DFT results

[DFT-LDA] Au3Ni5 (I4/mmm), -3% biaxial strain in the (110) plane: magnetization M = 0.25 μB/atom
[MACE-MPA-0+D3(BJ) (machine-learned potential)] α-dibismuth triselenide, at 1.5 GPa: softest optical mode frequency at q = 0 (negative if unstable) = 46.80 cm-1
[DFT (PBEsol)] NbTiI6 (Fm-3m), at 1 GPa: density of states within about 0.2 eV of the Fermi energy = 0.854 states/eV per atom, spin polarisation near the Fermi level = -3.00 %, maximum local spin moment = 0.654 μ_B
[PET-OMAD-S (machine-learned potential)] silicon(IV) oxide (P6222), -1% uniaxial strain along [0001]: energy difference ΔE with respect to the unstrained lattice = 0.409 meV/atom, uniaxial stress σ (positive in tension) = -0.941 GPa
[PET-OMat-S (machine-learned potential)] HfZrO4 (P-4m2), +0.8% biaxial strain in the (001) plane: atomic volume = 11.5 A^3/atom
[SevenNet-0 (machine-learned potential)] manganese diselenide (Pa-3): atomic volume = 17.7 A^3/atom
[DFT (PBEsol)] ordered Zr0.25Hf0.75N (C2/m): density = 12.32 g/cm^3, average distance from each atom to its closest neighbor = 2.244 Å, cell length a = 10.59 Å, lattice parameter b = 3.191 Å, c lattice constant = 5.534 Å, angle between the a and c axes of the conventional cell = 100.1 °
[DFT-LDA] CdGa2As2 (Cmmm), at 2 GPa: theoretical VBM–CBM gap = 0.00 eV
[DFT (PBEsol)] LaAlO3 (Imma) (remark: doubtful: it includes the strain energy of another functional's geometry): total-energy difference E − E_I4/mcm = -0.20 meV/atom
[PET-MAD-S 1.6 (machine-learned potential)] In6N5As (Cm): E_f = -0.05 eV atom⁻¹
[PBE+D4] ordered InSe0.5S0.5, freestanding sheet, +1% biaxial strain in its plane: theoretical direct band gap = 1.662 eV
[PET-MAD-S 1.6 (machine-learned potential)] TaAlSr4O8 (C2/m): atomic volume = 13.7 A^3/atom
[DFT (PBE)] NiTiSi (F-43m), -3.6% biaxial strain in the (110) plane (remark: without LO-TO splitting): highest phonon wavenumber at q = 0 (without LO–TO splitting) = 383 cm-1
[MACE-MPA-0 (machine-learned potential)] Ag5BiS4 (Cmc21): atomic volume = 22.7 A^3/atom
[PET-MAD-S 1.6 (machine-learned potential)] GeSnSSe (P4/mmm): softest optical mode frequency at q = 0 (negative if unstable) = -168.9 cm-1
[DFT (PBEsol)] ZnSnMg4O6 (P2/m), at 6 GPa: directionally averaged hole effective mass (harmonic mean) = 1.510 m₀
[DFT (PBE)] Sr2ZnN2 (I4/mmm): softest optical mode frequency at q = 0 (negative if unstable) = 109.5 cm-1
[r2SCAN+D3(BJ)] 1T''-niobium(IV) telluride, +1.6% biaxial strain in the (001) plane: maximum distance from Te to its first-shell neighbors = 2.911 Å, strain perpendicular to the (001) plane = -0.646 %
[DFT (PBEsol)] BiIn2SbTe4 (C2/m): density = 7.071 g/cm^3, average distance from each atom to its closest neighbor = 3.124 Å, cell length a = 14.88 Å, lattice parameter b = 4.450 Å, c lattice constant = 7.709 Å, angle between the a and c axes of the conventional cell = 99.95 °
[DFT (PBEsol)] Mg2CdHg3O6 (R3), +2% biaxial strain in the (0001) plane: strain perpendicular to the (0001) plane = -2.093 %
[WC] WSnO5 (Pmc21): directionally averaged hole effective mass (harmonic mean) = 4.407 m₀
[DFT (PBEsol)] potassium cuprate(III) (Cmcm) (remark: without LO-TO splitting): highest phonon wavenumber at q = 0 (without LO–TO splitting) = 665 cm-1
[PET-MAD-S 1.6+D3(BJ) (machine-learned potential)] ordered GaTe0.5Se0.5 (P63mc), -1.5% biaxial strain in the (0001) plane: atomic volume = 26.6 A^3/atom
[rev-vdW-DF2] GaInCl2Br2 (C2/m), +2% biaxial strain in the (100) plane, other dimensions held: energy difference ΔE with respect to the unstrained lattice = 3.619 meV/atom, average in-plane stress (tensile positive) = 1.128 GPa